First-principles data

r²SCAN+U predicts that Mo₂O₅ (space group I-4, No. 82) has a 4d-projected local density of states at the Fermi level per eV per molybdenum atom of 0.028 and a 2p-projected local density of states at the Fermi level per eV per oxygen atom of 0.008.
r2SCAN predicts that AsFeGeO (space group Pmc2₁, No. 26) has a 3d-projected local density of states at the Fermi level per eV per iron atom of 0.069, a 4s-projected local density of states at the Fermi level per eV per germanium atom of 0.013, a 4p-projected local density of states at the Fermi level per eV per germanium atom of 0.026, a 4s-projected local density of states at the Fermi level per eV per arsenic atom of 0.001, a 4p-projected local density of states at the Fermi level per eV per arsenic atom of 0.034 and a 2p-projected local density of states at the Fermi level per eV per oxygen atom of 0.015.
r2SCAN predicts that Mo₂Nb (space group Fmmm, No. 69) has a 4d-projected local density of states at the Fermi level per eV per niobium atom of 0.43 and a 4d-projected local density of states at the Fermi level per eV per molybdenum atom of 0.43.
r²SCAN+rVV10 predicts that Sr2Rh3AuBi4 (space group P-4m2) has a 4d-projected local density of states at the Fermi level per eV per strontium atom of 0.42, a 4d-projected local density of states at the Fermi level per eV per rhodium atom of 0.80, a 5d-projected local density of states at the Fermi level per eV per gold atom of 0.13, a 6s-projected local density of states at the Fermi level per eV per bismuth atom of 0.062 and a 6p-projected local density of states at the Fermi level per eV per bismuth atom of 0.48.
r2SCAN predicts that BaRh₆Sb₄ (space group P-6m2, No. 187) has a 5d-projected local density of states at the Fermi level per eV per barium atom of 0.33, a 4d-projected local density of states at the Fermi level per eV per rhodium atom of 0.68, a 5s-projected local density of states at the Fermi level per eV per antimony atom of 0.030 and a 5p-projected local density of states at the Fermi level per eV per antimony atom of 0.31.
r2SCAN predicts that Pd₈Si₂Te (space group C2/m, No. 12) has a 4d-projected local density of states at the Fermi level per eV per palladium atom of 0.23, a 3p-projected local density of states at the Fermi level per eV per silicon atom of 0.32, a 5s-projected local density of states at the Fermi level per eV per tellurium atom of 0.063 and a 5p-projected local density of states at the Fermi level per eV per tellurium atom of 0.45.
r2SCAN predicts that Ge₃In₆La₇Pd₅ (space group P-6, No. 174) has a 4p-projected local density of states at the Fermi level per eV per germanium atom of 0.21.
r²SCAN+rVV10 gives La₂OSnSr (space group P4/mmm, No. 123) a 4d-projected local density of states at the Fermi level per eV per strontium atom of 0.51, a 5d-projected local density of states at the Fermi level per eV per lanthanum atom of 1.06, a 4f-projected local density of states at the Fermi level per eV per lanthanum atom of 0.17, a 5s-projected local density of states at the Fermi level per eV per tin atom of 0.013, a 5p-projected local density of states at the Fermi level per eV per tin atom of 0.21 and a 2p-projected local density of states at the Fermi level per eV per oxygen atom of 0.035.
r2SCAN gives Ba₂Mg₁₂Pt₇ (space group P-6, No. 174) a 5d-projected local density of states at the Fermi level per eV per barium atom of 0.56 and a 5d-projected local density of states at the Fermi level per eV per platinum atom of 0.11.
r2SCAN predicts that CoRh4Pt5 (space group Pmmm) has a 3d-projected local density of states at the Fermi level per eV per cobalt atom of 1.02, a 4d-projected local density of states at the Fermi level per eV per rhodium atom of 1.79 and a 5d-projected local density of states at the Fermi level per eV per platinum atom of 1.01.
r2SCAN gives Ag₃Au₃Pt₂ (space group Immm, No. 71) a 5d-projected local density of states at the Fermi level per eV per platinum atom of 0.51, a 4d-projected local density of states at the Fermi level per eV per silver atom of 0.064 and a 5d-projected local density of states at the Fermi level per eV per gold atom of 0.12.
r2SCAN gives Ta3Nb4Pd (space group Pmmm) a 5d-projected local density of states at the Fermi level per eV per tantalum atom of 0.76, a 4d-projected local density of states at the Fermi level per eV per niobium atom of 0.87 and a 4d-projected local density of states at the Fermi level per eV per palladium atom of 0.35.
r2SCAN predicts that FeIrTi₆ (space group I4/mmm, No. 139) has a 3d-projected local density of states at the Fermi level per eV per titanium atom of 1.14, a 3d-projected local density of states at the Fermi level per eV per iron atom of 0.56 and a 5d-projected local density of states at the Fermi level per eV per iridium atom of 0.22.
r2SCAN predicts that Ba5Sr2Nb3O15 (space group I4) has a 5d-projected local density of states at the Fermi level per eV per barium atom of 0.033, a 4d-projected local density of states at the Fermi level per eV per strontium atom of 0.040, a 4d-projected local density of states at the Fermi level per eV per niobium atom of 0.010 and a 2p-projected local density of states at the Fermi level per eV per oxygen atom of 0.60.
r2SCAN gives BiPd₄Sn₃Sr₂ (space group P-4m2, No. 115) a 4d-projected local density of states at the Fermi level per eV per strontium atom of 0.41, a 4d-projected local density of states at the Fermi level per eV per palladium atom of 0.26, a 5s-projected local density of states at the Fermi level per eV per tin atom of 0.062, a 5p-projected local density of states at the Fermi level per eV per tin atom of 0.64, a 6s-projected local density of states at the Fermi level per eV per bismuth atom of 0.070 and a 6p-projected local density of states at the Fermi level per eV per bismuth atom of 0.36.
r2SCAN predicts that MnMoSc (space group Imma, No. 74) has a 3d-projected local density of states at the Fermi level per eV per scandium atom of 0.64, a 4d-projected local density of states at the Fermi level per eV per molybdenum atom of 0.60 and a 3d-projected local density of states at the Fermi level per eV per manganese atom of 0.58.